Q: What does GGA-PBE give for CsInNb2O7 (P4/mmm) (remark: doubtful: it includes the strain energy of another functional's geometry)?
A: The energy of formation is -2.1 eV/atom.

Q: What does GFN1-xTB (tight binding) give for wurtzite GaN (P63mc) (+0.75% biaxial strain in the (0001) plane)?
A: The energy relative to the unstrained cell is 0.966 meV/atom and the mean in-plane stress, positive in tension is 1.571 GPa.

Q: What does GGA-PBEsol give for Sc3PbC (Pm-3m)?
A: The density is 6.411 g/cm³, the mean distance to the nearest neighbour is 2.442 Å, the lattice constant a is 4.510 Å and the mean distance from the Pb site to its 12 nearest neighbours is 3.189 Å.
Measurements on Sc3PbC (Pm-3m) find a = 4.528 Å (cubic antiperovskite).

Task: estimate the GGA-PBEsol result for SrPd5 (P6/mmm) (fixed SrCu5 cell) (remark: doubtful).
Answer: density of states at the Fermi level 0.734 states/eV per atom

Q: What does GGA-PBEsol give for Fe3Co4PtPd4 (Pmm2) ((010) plane strained biaxially by -0.75%)?
A: The net moment is 1.4 μB/atom.

Task: estimate the revPBE result for Pt7FeNi8 (Fmmm).
Answer: net moment 0.7 μB/atom

Q: What does GFN1-xTB (tight binding) give for W2Mo2S7Se (Pm) ((001) biaxial strain, ε_∥ = -1.5%, ε_⊥ = 0)?
A: The computed smallest direct gap is 1.612 eV.

Q: What does r²SCAN give for Pd4AuAgSn4 (Pm) (under +3% shear between [100] and [010])?
A: The mean distance to the nearest neighbour is 2.706 Å, the shortest distance from Sn to its first shell of neighbours is 2.631 Å and the longest distance from Sn to its first shell of neighbours is 3.074 Å.

Q: What does GGA-PBE give for beta-molybdenum digermanide (I4/mmm) (under +2.4% shear between [100] and [001])?
A: The computed band gap is 0.0 eV.
In the lab, unstrained MoGe2 (phase not stated) shows a band gap of 0 eV (metallic, no gap).

Q: What does TPSS give for HgSO4 (F-43m) (at 4 GPa)?
A: The computed smallest direct gap is 2.523 eV.

Q: What does PBE+U give for MgV2F10 (C2/m)?
A: The largest spin moment on one atom is 0.980 μB.

Q: What does Tersoff (force field) give for GeSi2 (P-3m1) (remark: without LO-TO splitting)?
A: The top optical phonon is 519 cm-1.

Task: estimate the PET-MAD-S 1.6 (machine-learned potential) result for CoZnAsBr (R3m) ((0001) plane strained biaxially by +2.4%).
Answer: energy relative to the unstrained cell 6.230 meV/atom and mean in-plane stress, positive in tension 1.970 GPa

Task: estimate the GGA-PBEsol result for Sc2InAl2N5 (C2/m).
Answer: energy relative to the Imm2 order with 37% unlike pairs -0.767 meV/atom

Q: What does GGA-PBE give for Ba2Co2Al (C2)?
A: The lattice constant a is 10.31 Å, the lattice constant b is 6.269 Å, the lattice constant c is 9.340 Å and the β of the conventional cell is 122.7 °.

Q: What does GGA-PBEsol give for NbVO5 (Cm) ((001) plane strained biaxially by -1.2%)?
A: The energy relative to the unstrained cell is 4.204 meV/atom and the mean in-plane stress, positive in tension is -4.071 GPa.

Q: What does r²SCAN give for Zn2Ge2AsP3 (C2)?
A: The shortest distance from As to its first shell of neighbours is 2.420 Å and the longest distance from As to its first shell of neighbours is 2.444 Å.

Task: estimate the PBE+D3(BJ) result for ordered GaSe0.125S0.875 (P3m1) (under 2 GPa pressure).
Answer: change in volume -4.983 %

Q: What does HSE give for ordered Sc0.5Al0.5N (P4/mmm) (under +1.5% shear between [100] and [001])?
A: The computed smallest direct gap is 1.800 eV.

Q: What does GGA-PBEsol give for InGa2Sb3 (Imm2) (+2% biaxial strain in the (001) plane)?
A: The volume is 31 Å³/atom.

Task: estimate the PET-OMat-S (machine-learned potential) result for CoCdSb2S2 (Pm).
Answer: lowest optical phonon at the zone centre (negative if imaginary) 63.61 cm⁻¹

Q: What does GGA-PBEsol give for Pb2Si6CGe7 (P3m1)?
A: The computed band gap is 0.0 eV.

Task: estimate the r²SCAN result for an ultrathin sheet of TiMoTe4.
Answer: density of states within about 0.2 eV of the Fermi level 0.587 states/eV per atom

Task: estimate the GGA-PBEsol result for Ti4IrAg3 (P4/mmm) (on the lattice of Ti4IrCu3).
Answer: density of states within about 0.2 eV of the Fermi level 1.137 states/eV per atom

Task: estimate the PET-MAD-S 1.6 (machine-learned potential) result for InGaAlP3 (P3m1).
Answer: volume 22 Å³/atom

Task: estimate the PET-OMat-S (machine-learned potential) result for an ultrathin sheet of HfTaSe4 (+2% in-plane uniaxial strain perpendicular to the shortest lattice vector, other dimensions fixed).
Answer: energy relative to the unstrained cell 3.355 meV/atom and uniaxial stress, positive in tension 1.372 N/m

Q: What does GGA-PBEsol give for Sn3C2Ge (P3m1) (-3.6% biaxial strain in the (0001) plane)?
A: The volume is 19 Å³/atom.

Task: estimate the Tersoff (force field) result for Ge3Si5 (Amm2) (+2% biaxial strain in the (100) plane) (remark: without LO-TO splitting).
Answer: top optical phonon 493 cm-1

Task: estimate the r²SCAN result for LiPd (P-6m2) ((10-10) plane strained biaxially by +3%) (remark: without LO-TO splitting).
Answer: top optical phonon 349 cm-1

Task: estimate the GGA-PBEsol result for Au2Bi (P63/mmc) (under 0.5 GPa pressure).
Answer: computed band gap 0.0 eV
As measured, Au2Bi (Fd-3m) at ambient pressure has a band gap of 0 eV (a metal, no gap).

Q: What does GGA-PBE give for strontium zirconate (Cm)?
A: The density is 4.880 g/cm³, the mean distance to the nearest neighbour is 2.124 Å, the lattice constant a is 14.19 Å, the lattice constant b is 3.567 Å, the lattice constant c is 9.347 Å and the β of the conventional cell is 101.8 °.
In experiments on SrZrO3 (Pnma), the density is 5.52 g/cm³ (theoretical (X-ray) density, alternative report).

Task: estimate the GGA-PBE result for ScAlGa2N4 (R3m) ((0001) biaxial strain, ε_∥ = +1.6%, ε_⊥ = 0).
Answer: static permittivity 87